Calculated properties

| Compound | Symmetry | Case | Functional | Remark | Result |
|---|---|---|---|---|---|
| [Co(C2HO4)(H2O)5]⁺ in aqueous solution | - | octahedral, quartet, ligand bound by 1 carboxyl O, protonated at carboxyl O; ligand, in any protonation state: oxalate | ωB97M-V/SMD//B3LYP-D4 with no outer waters | - | Co–O(carboxyl) Wiberg bond index 0.18; lowest Co–O(H2O) WBI 0.15; largest Co–O(water) Wiberg bond index 0.17 |
| niobium metal | Im-3m, no. 229 | unsupported 1.17-nm-thick nanosheet with (110) faces, made, 5-atomic-layer film with current flowing along [1-1-1] at 300 K | PBEsol + non-self-consistent spin-orbit coupling on rescaled r2SCAN geometries | not checked against measurements | ballistic conductance per unit width for a Fermi level shift of -0.2 eV 23.4 G₀/nm; ballistic conductance per unit width for a Fermi level shift of -0.1 eV 22.6 G₀/nm; ballistic conductance per unit width for a Fermi level shift of +0.1 eV 19.3 G₀/nm; ballistic conductance per unit width for a Fermi level shift of +0.2 eV 18.7 G₀/nm |